Computed values

1. a-InZnO (In:Zn = 5:1), In atom (neighbours O at 2.03, 2.08, 2.10, 2.13 and 2.23 Å; nearest metal In at 3.26 Å; 2.76 Å from the defect) at interstitial H (charge 0; as H on metal; nearest metals Zn at 1.8 Å, In at 2.2 Å, In at 2.8 Å, In at 3.0 Å and Zn at 3.1 Å): DFT (r2SCAN) (remark: a learned potential made the glass; the structure isn't a minimum in HSE06; this method's Ga and In couplings were 30 to 70% too small in two measured radicals; the isotropic part lacks core polarization; this form is never the stable one in HSE06) ¹¹⁵In isotropic hyperfine coupling constant -44.0 MHz, ¹¹⁵In hyperfine interaction along the principal axis of weakest coupling -43.3 MHz, ¹¹⁵In hyperfine coupling tensor principal component (intermediate in magnitude) -44.1 MHz, principal hyperfine parameter A$_{ii}$ of ¹¹⁵In (largest in magnitude) -44.6 MHz
2. H-terminated Si(111) (initially one H per surface Si) with 5.2 H atoms per nm² replaced by I, recoil ejection of I from the surface, 3.7 eV I recoil perpendicular to and away from the surface, outermost site, 1 I–Si surface bond, cell area 1.15 nm², 0 K, one run: r2SCAN molecular dynamics atomic-sphere-projected spin magnetic moment of the iodine at 22.79 fs into the trajectory 0.00 Bohr magnetons, atomic-sphere-projected spin magnetic moment of the iodine at 49.19 fs into the trajectory 0.00 Bohr magnetons, atomic-sphere-projected spin magnetic moment of the iodine at 79.99 fs into the trajectory 0.00 Bohr magnetons, atomic-sphere-projected spin magnetic moment of the iodine at 123.99 fs into the trajectory 0.35 Bohr magnetons, atomic-sphere-projected spin magnetic moment of the iodine at 183.39 fs into the trajectory 0.40 Bohr magnetons
3. HfZrO$_{4}$ (Pc), $\mathrm{N_{i}}$ defect, μ$_{tot}$(q = -2) = 1 μB, μ$_{tot}$(q = -3) = 0 μB: HISS (remark: one charge is never the lowest (negative U); the same atoms are lower as another defect; the host also self-traps holes; such values missed their lab check) vertical emission energy for recombination of a valence band hole with the defect in charge state -3 1.79 eV, vertical optical transition energy for hole ionization at q = -2 5.17 eV
4. a-InGaO (In:Ga = 1:5), metal with a share of the trapped electrons at an O vacancy (charge 0): HSE06 on r2SCAN geometries (remark: such values missed their lab check; a learned potential made the glass; some sites include a lasting rearrangement of the glass) absolute ⁷¹Ga C_Q (mean of 50 sites where that metal is Ga) 22.9 MHz, absolute ⁷¹Ga C_Q (lowest of 50 sites where that metal is Ga) 9.7 MHz, greatest absolute value of e²qQ/h (C_Q) for ⁷¹Ga among 50 such sites occupied by gallium 37.0 MHz, 1σ site-to-site scatter of the unsigned ⁷¹Ga quadrupole coupling C_Q (e²qQ/h) for 50 sites where the atom in question is Ga 6.2 MHz, average absolute ⁷¹Ga C_Q of the 40 Ga sites with 3 O bonds 23.4 MHz, average absolute ⁷¹Ga C_Q of the 10 Ga sites with 4 O bonds 21.1 MHz
5. (101) surface of α-cristobalite SiO$_{2}$ with a single-silanol density of 4.9 nm⁻², Co atom (in C2CoNO3; bonded to N and 2 C, and to O of the surface) of the adsorbed product of the step Co(CO)3(NO) → Co(CO)2(NO)* + CO, adsorbed at an areal density of 0.61/nm²: r2SCAN ΔSCF on r2SCAN+rVV10 geometries (remark: not checked against measurements; the product may have lower forms; less sure for a transition metal in a compound) Co 2p3/2 XPS chemical shift with respect to Co bound to N and 3 C in gas-phase Co(CO)$_{3}$(NO) -1.39 eV, initial-state contribution to the Co 2p3/2 XPS shift relative to Co bonded to N and 3 C in the isolated Co(CO)$_{3}$(NO) molecule -0.96 eV, final-state (screening) contribution to the Co 2p3/2 binding-energy shift relative to Co bonded to N and 3 C in gaseous Co(CO)$_{3}$(NO) -0.43 eV
6. Ru (P6$_{3}$/mmc), Cu-Cl complex (substitutional Cu and off-center substitutional Cl on two Ru sites), 96-atom host supercell: DFT (r2SCAN) (remark: not checked against measurements; may include binding to the vacancy beside Cl; only an order of magnitude, with no vibrational entropy) log₁₀ K$_{eq}$ for the pairing reaction X + Y ⇌ XY at 100 °C (dilute limit, concentrations normalized per host atom) 5.9, log₁₀ K$_{eq}$ for the pairing reaction X + Y ⇌ XY at 400 °C (dilute limit, concentrations normalized per host atom) 3.7
7. a-GaZnO (Ga:Zn = 1:2), Ga atom (neighbours O at 1.84, 1.86 and 1.91 Å; H at 1.58 Å; nearest metal Zn at 2.96 Å; 1.58 Å from the defect) at an O vacancy holding one H (charge +1; as H on metal; the missing O was bonded to 1 Ga and 3 Zn; nearest metals Ga at 1.7 Å, Zn at 2.2 Å, Zn at 2.3 Å, Zn at 2.6 Å and Zn at 3.4 Å): DFT (r2SCAN) (remark: such values missed their lab check; a learned potential made the glass; the sign means little, as η is near 1) C_Q(⁷¹Ga) 18.5 MHz, asymmetry parameter of the nuclear quadrupole interaction 0.99
8. pristine ($\bar{1}$11) facet of m-ZrO$_{2}$, Cl atom (bonded to Mo; Cl-Mo 2.29 Å) of intact adsorbed MoOCl4, adsorbed at an areal density of 0.75/nm²: r2SCAN+rVV10 (remark: partly dissociated, with a bond stretched by over 18%) z − z(top heavy atom of the adsorbate-free surface) 4.0 Å
9. ferromagnetic Ni(100) surface with one top-plane Ni atom replaced by Ag: RPBE on rescaled rev-vdW-DF2 geometries (remark: the same calculation in rev-vdW-DF2 missed its lab check on pure metals) substitution energy of Ag for Ni relative to solid Ag and ferromagnetic bulk Ni -0.17 eV, solute segregation energy (zero at the corresponding site 5.2 Å deep, negative where this site is more stable) -1.28 eV
10. OsAl (Pm$\bar{3}$m), freestanding 1.12-nm-thick (111)-oriented thin film, 13 atomic planes, both outermost planes Al, [1$\bar{2}$1] transport at 300 K: DFT (r2SCAN) (remark: not checked against measurements) ballistic conductance per unit width at E − E$_{F}$ = -0.2 eV 11.8 G₀/nm, ballistic conductance per unit width at E − E$_{F}$ = -0.1 eV 12.3 G₀/nm, ballistic conductance per unit width at E − E$_{F}$ = +0.1 eV 10.0 G₀/nm, ballistic conductance per unit width at E − E$_{F}$ = +0.2 eV 9.90 G₀/nm
11. a-InZnO (In:Zn = 2:1), O atom (bonded to 3 In; 3.55 Å from the defect) at an O vacancy holding one H (charge -1; as H on metal; the missing O was bonded to 3 In; nearest metals In at 1.7 Å, In at 1.9 Å, In at 2.2 Å, In at 3.3 Å and In at 3.7 Å): DFT (r2SCAN) (remark: not checked against measurements; a learned potential made the glass; it may ionize in a larger cell; metals trap two of the electrons, and in HSE06 such forms are almost never as stable as charge +1; without the cell's charged background, about 0.2 eV higher per unit of positive charge; with the core hole its sign may differ) initial-state oxygen 1s core-electron binding energy minus its mean value in the film without defects -0.60 eV, O 1s binding energy shift in the initial-state approximation, relative to the same atom without the defect -0.18 eV
12. NiCp(NO) adsorbed on Si-terminated NiSi2(111) precovered with 15.6 Ni per nm², surface cell area 1.15 nm²: r2SCAN+rVV10//rev-vdW-DF2 (remark: the same calculation in rev-vdW-DF2 missed its lab check on clean surfaces) chemisorption or physisorption energy (negative if bound) -3.02 eV
13. a-InZnO (In:Zn = 1:1), In atom (bonded to 5 O; 3.67 Å from the defect) at an O vacancy with one H 3.6 Å away (charge -1; as H on metal; the missing O was bonded to 1 In and 3 Zn; the metals nearest to the vacant site are In at 2.0 Å, Zn at 2.1 Å, In at 2.4 Å, In at 2.6 Å and Zn at 3.1 Å): LAK on r2SCAN geometries (remark: such values missed their lab check, which had only other elements; a learned potential made the glass; it may ionize in a larger cell; metals trap two of the electrons, and in HSE06 such forms are almost never as stable as charge +1) ¹¹⁵In nuclear quadrupole coupling constant (C_Q) -171 MHz
14. the gas-phase dissociative electron attachment e⁻ + V(OH)(OEt)3 → V(OH)(OEt)2 + OEt⁻: ωB97M-V//ωB97X-D3(BJ) (remark: not checked against measurements) thermodynamic threshold (T = 0 K) 1.76 eV
15. zinc-blende InP, ($\mathrm{Si_{In}}$ + $\mathrm{Mg_{In}}$) complex, charge 0, Cs symmetry, local vibrational mode: the 2nd highest of 12 found about its light atoms: RPBE at r2SCAN's lattice (remark: further local modes may be missing) harmonic vibrational frequency (64-site supercell, single k-point) 411 cm^-1
16. adsorbate-free Al(111) surface, ordered monolayer of the phosphonic acid C6H7O3P (R-PO(OH)2 → RPO3H* + ½ H2, R = phenyl), molecular coverage 3.63 nm⁻², 1 per periodic cell: BEEF-vdW on rev-vdW-DF2 geometries (remark: not checked against measurements; a thicker slab binds a little more weakly) reaction energy per molecule relative to the uncoated surface and gas-phase molecules (negative = favorable) -2.56 eV
17. wurtzite AlN (P6$_{3}$mc), ($\mathrm{Li_{Al}}$ + $\mathrm{C_{N}}$) complex, charge 0, spin 1/2, about Cs symmetry, nucleus: Al with 4 N at 1.86 to 2.04 Å, 3.21 Å from the atom with the most spin, mean of 2 alike: hybrid DFT (HSE06) (remark: this charge is never the stable one; the isotropic part lacks core polarization) isotropic component of the aluminum-27 hyperfine interaction 28.9 MHz, axial part b of the aluminum-27 hyperfine interaction (A∥ = A$_{iso}$ + 2b) 3.30 MHz
18. the gas-phase ligand exchange Ru(CH2CHCH2)2(cod) + BH3 → RuH(CH2CHCH2)(cod) + BH2CH2CHCH2, cod: 1,5-cyclooctadiene: ωB97X-D3(BJ) R_Ru–C (reacting bond in reactant 1) 2.17 Å, Mayer bond order in reactant 1 of the Ru–C bond involved in the reaction 1.85, q(Ru) (Hirshfeld, reactant 1) 0.40 e, reacting B-H bond distance in reactant 2 1.20 Å, B–H Mayer bond order in the second reactant (reacting bond) 0.98, q(B) (Hirshfeld, second reactant) 0.18 e
19. alpha-Al2O3 (R-3c), interstitial N, net spin 2 μB at charge +1 and 1 μB at charge 0: HISS (remark: the same atoms are lower as another defect) configuration coordinate displacement ΔQ for the +1/0 transition 4.93 amu^½ Å, maximum atomic displacement between charge states +1 and 0 0.78 Å
20. β-ZrF4(-111), reaction Zr* + 4 F* + 4 SiI4(g) → Zr vacancy + ZrI4(g) + 4 SiFI3(g) at a top Zr atom (originally bonded to 6 F), 1.80 nm² cell: rev-vdW-DF2//r2SCAN+rVV10 (remark: r2SCAN+rVV10 missed its lab check on which materials etch) overall energy of reaction per atom etched 1.34 eV
21. Ge$_{4}$Se$_{3}$S (P$\bar{1}$), $\mathrm{Zn_{i}}$ defect, ordered alloy: r2SCAN+rVV10 r$_{min}$(Zn–Se), charge state q = +2 2.40 Å, r$_{min}$(Zn–S), charge state q = 0 2.29 Å
22. Al(Me-amd)I2 adsorbed on Al/Cu-terminated θ-CuAl2(101), Me-amd: N,N'-dimethylacetamidinate: rev-vdW-DF2 smallest bond length between Al of the adsorbate and Cu of the surface 2.38 Å, minimum Al-Al bond length between adsorbate and surface 3.09 Å, smallest bond length between N of the adsorbate and Al of the surface 1.93 Å, smallest bond length between I of the adsorbate and Al of the surface 3.00 Å, Al–N bond length in the adsorbate 1.96 Å, d$_{max}$(C-N) within the adsorbate 1.47 Å
23. amorphous Si$_{2}$N$_{2}$O with surface densities of 1.7 NH$_{2}$, 3.4 OH and 3.4 NH per nm², C atom (bonded to 3 H and O; one of 4 alike) of intact adsorbed Hf(OMe)4, adsorbed at an areal density of 0.85/nm²: HSE06 ΔSCF on r2SCAN+rVV10 geometries (remark: its lab check passed, but had no case like this; one small patch, and a learned potential made the glass; the surface is metastable, as it has a lower form) binding energy E$_{b}$ of the carbon 1s level with respect to the vacuum level of the surface without adsorbates (calibrated to one measured line) 291.23 eV
24. Ir(100) + 27.2 O/nm² (adsorbed on the bare surface), reaction O(g) → O(surface), 1.18 nm² surface cell: RPBE//r2SCAN+rVV10 (remark: r2SCAN+rVV10 missed its lab check; a rebuilt layer, which a real surface needn't reach) mean energy change of the reaction on going from zero to this coverage -3.76 eV
25. gas-phase reaction WCl2(NMe2)4 → WCl2(NMe2)3 + NMe2: a collision-limit estimate on ωB97M(2)//PBE0-D3(BJ) (remark: not checked against measurements) log10 k$_{∞}$ (s⁻¹), upper bound, 200 °C -2.5, log10 k$_{∞}$ (s⁻¹), upper bound, 300 °C 1.5
26. 3C-SiC, $\mathrm{Fe_{Si}}$ defect, neutral charge state: r2SCAN + T-matrix (remark: not checked against measurements) lowest phonon scattering resonance frequency (sharp or broad) from phase-shift analysis 7.4 THz
27. amorphous In-Zn oxide (In:Zn = 1:2), O atom (neighbours Zn at 1.92 Å (which has 4 O), Zn at 2.13 Å (5 O), In at 2.19 Å (6 O), In at 2.24 Å (5 O)), defect-free, quenched sample 4: HSE06 ΔSCF on r2SCAN geometries (remark: not checked against measurements; a learned potential made the glass) core-electron binding energy shift ΔCEBE of O 1s from the O mean in the defect-free film 0.06 eV
28. amorphous SiO2 on β-Ga2O3(-201), O atom (bonded to 3 Si at 1.77 to 1.79 Å; 4.8 Å from the defect's centre; 4.2 Å into the amorphous SiO2 from the interface) at an O vacancy (charge +2; 1.3 Å into the amorphous SiO2 from the interface) in a stack: hybrid DFT (HSE06) (remark: one small model of the interface; includes a wider rearrangement of the stack; atoms move off their sites) IAO partial charge on O in the ground state -0.85 e
29. Cl-passivated Ge(111) slab, one Cl per top Ge atom, with 4.8 Cl per square nanometre adsorbed on it, reaction Cl(g) → Cl(surface), 1.25 nm² surface cell: HSE06//r2SCAN+rVV10 (remark: r2SCAN+rVV10 missed its lab check on metals; a rebuilt layer, which a real surface needn't reach) mean energy change of the reaction on going from zero to this coverage -2.18 eV
30. an extra Zn atom in amorphous Na2Si2O5, charge +2, mean over cells: PBEsol on r2SCAN geometries (remark: not checked against measurements; a learned potential made the glass; a lower path may be missing) barrier to diffuse 10 Å from its lowest-energy site 1.72 eV
31. clean (100) surface of TiN, Br atom (in Br3Si; bonded to Si, and to Ti of the surface; one of 2 alike) of reacted SiBr4 (split into Br3Si (on Ti) and Br (on Ti)), adsorbed at an areal density of 0.86/nm²: r2SCAN ΔSCF on r2SCAN+rVV10 geometries (remark: not checked against measurements; other products may be lower) ΔBE(Br 3d5/2) vs. Br bonded to Si in SiBr$_{4}$(g) (adsorbate-free surface work function Φ added) -3.92 eV, Br 3d5/2 BE shift, initial-state part (adsorbate-free surface WF added, reference: Br bonded to Si in gas-phase SiBr$_{4}$) -1.75 eV, Br 3d5/2 BE shift due to final-state effects, referenced to Br bound to Si in SiBr$_{4}$ vapor (WF of the adsorbate-free surface added to the BE) -2.17 eV
32. a-GaZnO (Ga:Zn = 1:5), Ga atom (neighbours O at 1.86, 1.91 and 1.93 Å; nearest metal Zn at 3.02 Å; 1.8 Å from the defect) with the most spin in its sphere at an O vacancy holding one H (charge 0; as H on metal; the missing O was bonded to 1 Ga and 2 Zn; nearest metals Ga at 1.8 Å, Zn at 1.9 Å, Zn at 1.9 Å, Zn at 3.2 Å and Zn at 3.3 Å): HSE06 on r2SCAN geometries (remark: not checked against measurements; a learned potential made the glass; it may ionize in a larger cell; this method's Ga and In couplings were 30 to 70% too small in two measured radicals; the isotropic part lacks core polarization; this form is never the stable one in HSE06) ⁶⁹Ga Fermi-contact hyperfine constant 3572 MHz, principal ⁶⁹Ga hyperfine coupling constant of smallest magnitude 3500 MHz, principal value of A(⁶⁹Ga) with the second-largest magnitude 3502 MHz, largest-magnitude ⁶⁹Ga A-tensor principal component 3714 MHz